Within r2SCAN+rVV10, a 5-layer stack of BN in Ab Ca Bc Cb Ba stacking (sites lettered from the bottom, anions in capitals) (remark: not checked against measurements) is found to have a VB maximum position w.r.t. the vacuum above the slab (at 0.93 of the Γ→K segment) of -5.993 eV, a fraction of the VBM probability density in layer 1 from the bottom of 0.00 %, a fraction of the VBM probability density in layer 2 from the bottom of 4 %, a fraction of the VBM probability density in layer 3 from the bottom of 44 %, a fraction of the VBM probability density in layer 4 from the bottom of 46 % and a fraction of the VBM probability density in layer 5 from the bottom of 6 %.

Within optB86b-vdW, a bilayer of α-In2Se3-type In2S3 (fourfold side down) in AbBcA BcCaB stacking (sites lettered from the bottom, anions in capitals) (remark: not checked against measurements; rough, as the gap is nearly or fully closed; a layer's own planes slip at some shifts, so it may keep its form only by symmetry) is found to have a VBM energy with the top-side vacuum level set to zero of -7.157 eV and a CBM vs. vacuum (top surface) of -7.142 eV.

Within HSE06 on r2SCAN+rVV10 geometries, a 5-layer stack of WS2 in AbA BcB CbC AcA CbC stacking (sites lettered from the bottom, anions in capitals) (remark: not checked against measurements) is found to have a valence band edge E_v at the zone centre relative to the vacuum above the top surface of -5.541 eV, a fraction of the VBM probability density in layer 1 from the bottom of 6 %, a fraction of the VBM probability density in layer 2 from the bottom of 28 %, a fraction of the VBM probability density in layer 3 from the bottom of 38 %, a fraction of the VBM probability density in layer 4 from the bottom of 23 % and a fraction of the VBM probability density in layer 5 from the bottom of 5 %.

Within optB86b-vdW, a van der Waals stack of 5 WSe2 sheets in the order AbA, BaB, AcA, BaB, AbA (sites lettered from the bottom, anions in capitals) (remark: not checked against measurements) is found to have a VBM energy with the top-side vacuum level set to zero of -5.030 eV and a CBM vs. vacuum (top surface) of -3.961 eV.

Within HSE06 on r2SCAN+rVV10 geometries, a 5-layer stack of MoS2 in AbA BcB CaC BcB CbC stacking (sites lettered from the bottom, anions in capitals) (remark: not checked against measurements) is found to have a valence band edge E_v at the zone centre relative to the vacuum above the top surface of -5.734 eV, a fraction of the VBM probability density in layer 1 from the bottom of 4 %, a fraction of the VBM probability density in layer 2 from the bottom of 25 %, a fraction of the VBM probability density in layer 3 from the bottom of 43 %, a fraction of the VBM probability density in layer 4 from the bottom of 24 % and a fraction of the VBM probability density in layer 5 from the bottom of 4 %.

Within rev-vdW-DF2 with spin-orbit coupling, an AbA-BcB-stacked bilayer of Janus MoSSe (Se-Mo-S, bottom to top) on MoSe2 (sites lettered from the bottom, anions in capitals, strained to a common lattice) (remark: not checked against measurements) is found to have a valence band edge E_v at the zone centre relative to the vacuum above the top surface of -6.054 eV, a fraction of the VBM probability density in layer 1 from the bottom of 23 %, a fraction of the VBM probability density in layer 2 from the bottom of 77 %, a conduction band edge E_c at 0.55 of the Γ–K distance from the zone center, relative to the vacuum level on the upper side of -4.906 eV, a CBM weight on layer 1 from the bottom of 71 % and a CBM weight on layer 2 from the bottom of 29 %.

Within r2SCAN+rVV10, a two-layer H-MoTe2 slab with parallel orientation and AbA-BcB stacking order (under a vertical pressure of 4 GPa, sites lettered from the bottom, anions in capitals) (remark: not checked against measurements) is found to have a valence band edge E_v at the zone centre relative to the vacuum above the top surface of -4.730 eV, a fraction of the VBM probability density in layer 1 from the bottom of 47 %, a fraction of the VBM probability density in layer 2 from the bottom of 53 %, a CBM at K vs. vacuum (top surface) of -4.051 eV, a CBM weight on layer 1 from the bottom of 100 % and a CBM weight on layer 2 from the bottom of 0.00 %.

Within LDA, a CuInP2S6-type monolayer of CuInP2S6 (at +1% biaxial strain, relaxed from a polar start, dipole pointing up) (remark: not checked against measurements) is found to have a VBM energy with the top-side vacuum level set to zero of -6.054 eV and a CBM vs. vacuum (top surface) of -4.361 eV.

Within r2SCAN+rVV10, a parallel bilayer of boron phosphide on WS2 in AbA Bc stacking (sites lettered from the bottom, anions in capitals, strained to a common lattice) (remark: not checked against measurements) is found to have a VBM at K relative to the vacuum level above of -5.318 eV, a fraction of the VBM probability density in layer 1 from the bottom of 2 %, a fraction of the VBM probability density in layer 2 from the bottom of 98 %, a CBM at K vs. vacuum (top surface) of -4.290 eV, a CBM weight on layer 1 from the bottom of 6 % and a CBM weight on layer 2 from the bottom of 94 %.

Within HSE06 on r2SCAN+rVV10 geometries, an NbOI2-type monolayer of NbOBr2 (at +1% biaxial strain, relaxed from a polar start) (remark: not checked against measurements) is found to have a valence band maximum relative to the vacuum above (at X) of -6.379 eV and a CBM at Y vs. vacuum (top surface) of -4.507 eV.

an anti-aligned SnSe2-on-GaSe bilayer in the AbbA BaC registry (sites lettered from the bottom, anions in capitals, strained to a common lattice) was studied in rev-vdW-DF2 (remark: not checked against measurements), where its VBM energy with the top-side vacuum level set to zero equals -5.921 eV and its CBM vs. vacuum (top surface) equals -5.466 eV.

a stack of two identically oriented WSi2N4 monolayers in the AbBcBbA BcCaCcB arrangement (sites lettered from the bottom, anions in capitals) was studied in LDA (remark: not checked against measurements), where its VBM energy with the top-side vacuum level set to zero equals -5.196 eV and its CBM vs. vacuum (top surface) equals -3.278 eV.

1L-SnTe in the SnS-type phase (at -2% strain along the zigzag axis with the other axis held, relaxed from a polar start) was studied in r2SCAN (remark: not checked against measurements), where its VBM energy with the top-side vacuum level set to zero equals -4.078 eV and its CBM vs. vacuum (top surface) equals -3.337 eV.

a bilayer of α-In2Se3-type Ga2Se3 (fourfold side down) in AbBcA BcCaB stacking (sites lettered from the bottom, anions in capitals) was studied in rev-vdW-DF2 with spin-orbit coupling (remark: not checked against measurements; rough, as the gap is nearly or fully closed), where its VBM with respect to the top-side vacuum level (at 0.29 of the way from Γ to M) equals -6.162 eV, its fraction of the VBM probability density in layer 1 from the bottom equals 0.00 %, its fraction of the VBM probability density in layer 2 from the bottom equals 100 %, its zone-center conduction-band minimum (CBM) measured from the upper-surface vacuum level equals -6.116 eV, its CBM weight on layer 1 from the bottom equals 87 % and its CBM weight on layer 2 from the bottom equals 13 %.

SnS-type monolayer SnS (at -1% biaxial strain, relaxed from a polar start) was studied in r2SCAN+rVV10 (remark: not checked against measurements), where its valence band edge E_v at the zone centre relative to the vacuum above the top surface equals -4.875 eV and its zone-center conduction-band minimum (CBM) measured from the upper-surface vacuum level equals -3.081 eV.

single-layer HfSe2 stacked on single-layer GaSe in the parallel AbbA CaB arrangement (sites lettered from the bottom, anions in capitals, strained to a common lattice) was studied in rev-vdW-DF2 (remark: not checked against measurements), where its VBM energy with the top-side vacuum level set to zero equals -5.731 eV and its CBM vs. vacuum (top surface) equals -5.166 eV.